Relaxed structures from a DFT study of interstitial O near the interface of amorphous Al2O3 on amorphous InGaZnO4

They can include metastable forms and reference structures, such as a clean host or a free molecule. Learned potentials proposed many of the starting structures, and made any amorphous part.

A periodic cell (Al104Ga40In40O317Zn40, charge -2), relaxed in HSE06:
541
Lattice="11 11 0 -11 11 0 0 0 25.6374" pbc="T T T"
Ga -2.656 3.725 0.235
O -3.404 9.464 0.207
O 0.245 9.909 0.23
O 5.475 7.146 0.323
O 7.5 9.404 0.277
Ga -2.64 14.763 0.301
O 0.157 20.86 0.259
In 2.607 3.787 0.406
In 2.618 14.94 0.502
O -5.282 7.238 0.616
Zn -4.104 11.213 0.623
Zn -7.511 11.532 0.586
Zn 3.536 11.521 0.633
Zn 6.839 11.182 0.651
Ga -5.293 5.346 1.045
In 3.494 7.433 1.033
In -7.394 7.561 1.035
In -1.602 9.048 1.049
O -5.345 14.199 1.045
Ga -5.321 16.279 0.995
In -1.647 20.012 1.047
O -2.042 5.318 1.053
In -0.056 6.082 1.107
O 1.358 7.689 1.093
O 1.415 18.745 1.107
O 3.798 5.301 1.208
O 5.839 14.242 1.183
In 0.095 17.133 1.175
O -1.675 16.117 1.274
O 3.858 16.427 1.266
O -1.921 2.68 1.6
Zn -0.003 2.844 1.608
O -7.679 9.822 1.618
O 3.318 9.791 1.554
O 3.11 13.182 1.631
O -1.981 13.555 1.585
Zn -0.08 13.929 1.593
O 0.351 0.906 1.73
O 0.394 11.972 1.726
O -8.019 13.123 1.681
Zn 1.448 9.641 1.805
Zn -9.566 9.711 1.796
O 0.842 4.455 2.22
O 1.054 15.393 2.173
O 5.772 11.28 2.33
O -5.156 11.278 2.364
O -1.346 7.511 2.517
O -2.191 10.532 2.501
O 8.757 10.537 2.491
Ga -5.228 13.117 2.479
Ga 5.78 13.105 2.555
O -1.406 18.536 2.553
O -4.619 5.594 2.849
O -4.62 16.599 2.797
Zn -2.559 5.778 2.899
Zn -2.511 16.774 2.92
O 4.302 7.666 3.012
O -6.702 7.714 3.066
Ga -0.633 11.294 3.066
Ga 10.321 11.261 3.083
In 4.262 9.857 3.418
Ga 2.838 13.004 3.419
Zn -2.172 2.856 3.491
O 0.41 9.719 3.479
In -6.737 9.893 3.473
Ga -8.163 12.994 3.472
Zn -2.168 13.85 3.482
O 0.391 20.709 3.493
O 1.031 17.677 3.637
O 1.083 6.723 3.714
O 7.139 13.042 3.809
O -3.892 13.111 3.776
O -6.407 13.678 3.837
Ga -0.25 7.967 3.933
O 4.59 13.671 3.883
Zn -6.005 15.678 3.916
Ga -0.272 18.96 3.938
Ga 1.34 4.871 3.958
Zn 5.004 15.679 3.954
Ga 1.386 15.841 3.955
In -3.642 10.924 4.098
In 7.357 10.895 4.124
O 2.91 11.332 4.114
Zn 2.905 7.105 4.249
O -8.079 11.348 4.234
Zn 2.855 18.113 4.203
O -1.727 4.541 4.261
In -4.994 7.343 4.286
In 6.016 7.311 4.266
O -1.69 15.503 4.296
O 1.654 3.005 4.401
O 6.008 9.366 4.389
O 1.676 13.985 4.412
O -0.906 1.442 4.478
O 3.215 5.174 4.538
O -4.998 9.401 4.454
O -0.895 12.454 4.474
O 3.221 16.19 4.554
O -3.123 6.917 5.019
Zn -9.42 10.149 5.033
Zn 1.613 10.169 5.017
O -3.12 17.888 5.022
O -8.071 8.789 5.126
O 2.983 8.822 5.099
Ga -5.273 13.424 5.438
O -2.282 10.079 5.498
O 8.724 10.057 5.506
Ga 5.701 13.402 5.488
O -4.842 15.239 5.498
O 6.162 15.207 5.52
Zn 0.12 2.96 5.673
O -0.384 8.12 5.729
Zn 0.104 13.982 5.664
O -0.381 19.093 5.733
O 0.854 4.915 5.883
In -2.777 5.022 5.944
O -4.386 11.914 5.925
O 6.569 11.874 5.94
O 0.869 15.919 5.873
In -2.772 15.995 5.955
O -5.939 6.842 6.129
O 5.048 6.849 6.108
In 2.792 4.021 6.338
In 2.792 15.02 6.356
In -1.242 11.544 6.464
In 9.759 11.533 6.466
In -2.357 8.238 6.555
O -6.833 13.325 6.554
O 4.143 13.315 6.589
In -2.358 19.216 6.562
Zn 0.276 6.552 6.702
O -10.205 10.727 6.724
O 0.822 10.74 6.713
Zn 0.274 17.536 6.722
In -7.147 8.289 6.918
In 3.868 8.309 6.915
O -1.258 2.589 7.04
O -1.268 13.598 7.041
Zn -8.231 11.944 7.06
Zn 2.731 11.948 7.108
O 1.504 2.525 7.183
O 1.486 13.543 7.195
O -6.844 10.394 7.27
O 4.148 10.4 7.287
Zn -5.376 5.4 7.384
O -1.611 6.317 7.361
Zn -5.384 16.401 7.365
O -1.614 17.303 7.374
O 1.731 7.713 7.601
In -4.621 10.828 7.638
O 1.713 18.7 7.626
In 6.372 10.821 7.669
O -3.571 4.44 7.781
O -3.937 8.827 7.811
O 7.062 8.818 7.815
O -3.584 15.425 7.785
Ga 0.819 9.323 7.918
Ga 0.816 20.319 7.931
O 3.98 4.491 7.976
O 3.982 15.494 7.993
O -2.554 11.421 8.147
O 8.439 11.427 8.141
In -2.911 13.554 8.51
In 8.09 13.561 8.495
Ga -6.577 13.723 8.532
Ga 4.413 13.724 8.559
O -0.859 9.071 8.664
O -4.914 12.883 8.65
O 6.086 12.899 8.666
O -0.869 20.069 8.668
In 0.261 3.012 8.812
In 0.242 14.018 8.817
Zn -2.432 5.515 9.002
O -6.812 8.338 9.01
O 4.198 8.338 9.014
Zn -2.454 16.507 9.013
O -7.661 12.175 9.101
O 3.336 12.173 9.114
Ga -7.112 10.238 9.161
Ga 3.888 10.233 9.177
O -5.092 6.121 9.278
O 5.907 6.118 9.265
O 1.98 9.781 9.349
O -9.021 9.784 9.353
O -0.022 1.105 9.59
O -1.56 3.784 9.618
Zn 2.267 7.613 9.568
In 6.291 8.142 9.646
In -4.718 8.15 9.636
O -0.027 12.1 9.574
O -1.563 14.791 9.636
Zn 2.252 18.605 9.584
O -5.303 10.386 9.767
O 5.7 10.389 9.776
O 1.688 3.905 10.002
In -1.624 10.918 9.98
In 9.38 10.913 9.96
O 1.658 14.902 10.028
O -2.664 7.053 10.224
Ga -1.008 7.909 10.156
Zn -9.314 11.521 10.171
Zn 1.678 11.519 10.158
O -2.676 18.055 10.228
Ga -1.02 18.905 10.159
Ga 4.711 5.301 10.381
O 0.501 6.938 10.39
O -6.471 14.445 10.351
O 4.503 14.449 10.375
Ga 4.697 16.306 10.38
O 0.482 17.929 10.405
Zn -4.857 12.231 10.55
Zn 6.145 12.233 10.562
O -2.903 12.491 10.593
O 8.1 12.477 10.594
O 3.229 6.448 10.766
O 3.221 17.446 10.771
Ga 2.886 3.031 11.176
Ga 2.858 14.034 11.205
O -1.244 9.374 11.321
O -1.251 20.38 11.315
In 1.238 5.354 11.59
In 1.172 16.325 11.614
In -1.807 2.833 11.717
O -8.81 12.44 11.745
O 2.19 12.418 11.737
In -1.8 13.826 11.754
O -5.119 8.501 11.945
O -7.635 9.38 11.886
O 3.384 9.369 11.884
O -5.553 5.945 12.033
O 5.454 5.943 12.03
Zn -3.455 6.271 11.971
Ga -6.784 7.535 11.995
Ga 4.235 7.533 11.998
O 5.898 8.501 11.956
Zn -3.452 17.268 11.986
O -0.054 3.724 12.177
O -5.746 12.227 12.235
O 5.277 12.225 12.255
O -0.049 14.678 12.272
O -2.861 4.518 12.397
Zn -6.022 10.345 12.425
Zn 4.99 10.343 12.444
O -2.877 15.511 12.397
O 2.874 4.283 12.49
O 2.84 15.284 12.52
O -0.86 12.079 12.818
O -0.83 1.162 12.85
Ga 0.995 1.313 13.136
Ga -1.197 8.935 13.122
Ga 0.965 12.249 13.096
Ga -1.205 19.935 13.11
O -2.71 7.768 13.203
O -2.702 18.76 13.206
O 0.553 8.262 13.438
Ga -8.719 9.133 13.38
Ga 2.295 9.107 13.375
Zn 4.355 15.915 13.449
O 0.546 19.29 13.448
Zn 4.351 4.929 13.471
O 3.297 7.344 13.537
O 3.274 18.361 13.532
O 0.557 16.622 13.639
O 0.62 5.6 13.654
Ga -5.069 13.046 13.7
Ga 5.949 13.052 13.717
Ga -4.323 8.44 13.761
Ga 6.694 8.444 13.778
O -3.218 13.176 13.774
O 7.803 13.203 13.814
Al 0.018 4 13.928
O 1.545 10.738 13.967
O -9.456 10.781 13.98
O -5.121 14.849 14.018
O 5.887 14.856 14.01
Al -3.227 4.071 14.065
O -4.77 10.189 14.074
O 6.264 10.198 14.077
Al 0.076 14.989 14.066
Al -3.237 15.054 14.063
O 1.05 13.539 14.344
O 1.058 2.656 14.363
O -1.492 9.93 14.616
O 9.489 9.943 14.587
Al 0.664 6.964 14.671
Al 0.64 17.976 14.664
O -1.51 3.878 14.844
In -1.701 12.066 14.807
In 9.314 12.072 14.823
O -1.548 14.78 14.836
O -3.529 5.587 15.03
O -3.51 16.583 15.033
O -7.907 9.225 15.138
O 3.136 9.226 15.127
O -5.253 7.611 15.216
O 5.764 7.612 15.229
Al -7.356 7.502 15.347
O 4.164 5.711 15.392
Al 3.674 7.513 15.366
O -5.691 12.459 15.382
O 5.335 12.457 15.397
O 4.138 16.696 15.363
O -0.797 7.217 15.604
O -0.805 18.24 15.617
O 2.001 6.774 15.748
Al -9.045 10.443 15.737
Al 1.975 10.418 15.725
Al -4.834 10.931 15.678
Al 6.21 10.938 15.683
O 1.976 17.758 15.741
Al -5.16 5.671 15.835
Al -5.133 16.686 15.846
O 3.092 3.44 15.9
O 3.095 14.402 15.872
Al -1.171 19.981 16.045
Al 1.415 2.567 16.139
Al -2.364 6.483 16.069
Al -1.144 8.953 16.066
Al 1.429 13.522 16.101
O 0.679 15.266 16.083
Al 2.461 16.045 16.107
Al -2.372 17.499 16.092
Al 2.506 5.092 16.186
O -3.191 11.303 16.215
O 7.846 11.305 16.24
O -8.755 12.032 16.337
O 2.261 12.001 16.338
O -0.456 1.903 16.414
O 0.724 4.299 16.394
O -2.796 8.244 16.376
O 8.195 8.266 16.372
O 0.487 9.623 16.416
O 0.441 20.681 16.422
O -0.447 12.87 16.46
Al 4.598 13.736 16.469
Al -6.393 13.763 16.454
Al -1.153 3.588 16.689
Al -1.157 14.57 16.66
O -5.489 9.744 16.788
O 5.55 9.763 16.784
O -5.218 15.093 16.787
O 5.754 15.085 16.79
Al -4.488 8.219 16.92
Al 6.516 8.233 16.953
O -2.096 5.129 17.192
O -2.902 13.774 17.218
O 8.081 13.784 17.23
O -2.056 16.122 17.179
O -4.346 6.393 17.348
O -7.051 7.657 17.299
O 4.02 7.691 17.342
O -4.296 17.394 17.359
Al -3.708 4.286 17.634
Al -3.678 15.282 17.63
O 2.73 10.146 17.679
O -8.293 10.156 17.674
Al -3.112 12.13 17.778
Al 7.906 12.139 17.804
O 2.614 5.281 17.947
Al -6.825 9.305 17.855
Al 4.236 9.357 17.882
O 2.517 16.213 17.871
O -6.699 12.93 17.957
O 4.286 12.899 17.977
O 1.539 2.576 18.124
Al 1.021 9.549 18.14
O 1.545 13.586 18.073
Al 0.967 20.589 18.145
Al 2.628 12.038 18.192
Al -8.377 12.059 18.184
Al 2.731 17.873 18.355
O -0.724 3.496 18.523
Al 1.117 4.366 18.506
Al 2.875 6.918 18.489
O -0.677 14.508 18.494
O 1.44 7.918 18.63
O -0.769 9.074 18.6
O -4.523 11.509 18.645
Al -0.115 12.788 18.623
O 1.372 18.939 18.573
O -0.787 20.098 18.648
Al -0.104 1.812 18.725
O -4.282 8.487 18.694
O 6.748 8.5 18.721
O 6.497 11.544 18.676
O -1.672 11.79 18.73
Al 1.158 15.301 18.661
O 0.052 5.765 18.798
O 0.877 11.218 18.816
O 9.342 11.813 18.769
O -10.118 11.222 18.877
O 0.123 16.733 18.925
Al -3.803 6.785 19.132
Al -3.783 17.807 19.149
Al -1.559 5.045 19.235
Al -1.543 16.027 19.241
O -3.535 4.743 19.33
O -2.077 6.839 19.35
Al -0.301 7.417 19.28
O -3.485 15.673 19.327
O -2.047 17.814 19.308
Al -0.304 18.427 19.302
Al 5.099 12.446 19.526
Al -5.891 12.467 19.498
O -6.475 9.324 19.629
O 4.587 9.536 19.595
Al -1.525 10.29 19.648
Al 9.508 10.323 19.706
Al -4.641 9.934 19.793
Al 6.369 9.941 19.852
O -7.647 11.837 19.888
O 3.33 11.836 19.959
O 3.456 17.729 19.962
O 3.587 6.761 20.105
O 1.757 4.362 20.311
O -5.068 6.387 20.32
O 6.075 6.329 20.391
O 0.441 12.938 20.436
O -4.957 13.733 20.448
O 5.938 13.865 20.416
O 1.9 15.243 20.353
O 0.412 1.935 20.484
O -3.016 10.136 20.473
O 8.018 10.128 20.521
Al -6.163 7.766 20.729
Al 0.943 11.225 20.707
O 1.924 9.718 20.762
Al -10.009 11.251 20.804
Al -4.802 15.556 20.799
Al 6.143 15.655 20.78
O -8.986 9.757 20.854
O -5.431 11.283 20.889
O -1.233 4.693 20.955
O 0.106 7.424 21.001
Al 3.642 10.274 20.971
Al -7.29 10.443 21.015
O 5.718 11.423 20.972
O -1.23 15.706 20.971
O 0.089 18.472 21.028
Al 2.964 5.429 21.066
O -0.605 10.435 21.092
Al 2.948 16.479 21.087
O 10.443 10.442 21.151
Al 5.018 7.477 21.253
Al 1.292 3.06 21.424
O -4.782 8.744 21.425
O 4.4 4.489 21.532
O 6.227 8.814 21.491
Al 1.296 14.01 21.475
Al 1.622 8.165 21.749
Al 6.613 12.792 21.726
O 4.379 15.589 21.678
Al 0.095 5.744 21.814
Al -4.36 12.595 21.783
Al 0.052 16.783 21.837
Al 1.643 19.185 21.782
O -7.387 8.305 21.977
O 3.58 8.517 21.976
Al -3.402 9.591 22.112
O 1.879 6.316 22.173
Al 7.655 9.603 22.16
O -2.745 13.352 22.243
O 8.249 13.357 22.244
O 1.827 17.305 22.162
O -3.828 4.856 22.3
O -8.281 13.515 22.282
O -3.831 15.81 22.344
Al -2.121 4.212 22.429
Al -2.149 15.226 22.429
O 0.998 11.471 22.514
O 2.676 13.475 22.513
O 0.465 4.004 22.642
O -9.948 11.536 22.606
O 0.475 15.005 22.641
O 3.855 10.986 22.724
O -7.216 10.953 22.79
Al -0.416 10.262 22.864
Al -6.811 14.333 22.931
Al 4.146 14.345 22.912
Al -0.339 21.261 22.91
O 5.073 6.767 23.008
O -1.933 9.066 22.966
O -3.917 11.085 22.976
O -1.904 20.04 23.011
O -1.2 5.962 23.057
O 7.166 11.119 23.128
O -5.525 13.017 23.071
O 5.598 13.322 23.114
O -1.219 16.91 23.116
O 0.739 8.873 23.255
Al 2.456 11.868 23.29
O 0.779 19.861 23.284
Al -8.481 12.082 23.445
O -5.955 6.539 23.578
Al -6.836 8.019 23.609
Al 4.101 8.122 23.61
Al -5.646 10.988 23.632
Al 5.384 10.99 23.637
Al -4.438 5.783 23.695
Al -1.714 7.462 23.733
Al 8.48 12.431 23.772
Al -4.662 16.611 23.758
Al -1.8 18.412 23.78
Al -2.341 12.718 23.854
O -5.827 15.268 24.149
O -3.537 18.183 24.063
O -1.698 3.626 24.193
O -3.409 7.168 24.168
O -5.593 9.211 24.163
O 5.348 9.273 24.208
O -1.018 11.541 24.179
O 9.931 11.471 24.175
O -1.658 14.525 24.199
Al 0.081 3.869 24.319
Al 0.118 14.943 24.328
O -7.478 13.56 24.583
O 2.792 8.057 24.732
O 4.083 14.477 24.671
O 2.847 19.088 24.755
O 2.117 11.531 24.945
Al -5.45 13.557 24.926
Al 1.007 8.404 24.985
O -8.973 11.336 24.986
Al 5.726 13.679 25.042
Al 1.035 19.411 25.004
O -4.339 4.616 25.079
Al 6.505 8.241 25.083
Al -4.447 8.26 25.122
O -3.57 13.032 25.113
O 1.017 5.035 25.236
O -0.735 7.649 25.209
O 5.191 11.846 25.212
O 7.49 12.961 25.169
O 1.069 16.121 25.209
O -0.765 18.607 25.232
O 0.522 2.491 25.315
O -5.767 11.704 25.279
O 0.571 13.577 25.343
O -3.902 16.024 25.437
Al 0.359 0.68 25.48
Al 0.415 11.754 25.491
